{"formula": "Ga2Al3P5", "sg": "I-4m2", "xc": "GFN1-xTB (tight binding)", "remark": "without LO-TO splitting", "maximum zone-center phonon frequency (no LO-TO splitting) [cm^-1]": 415}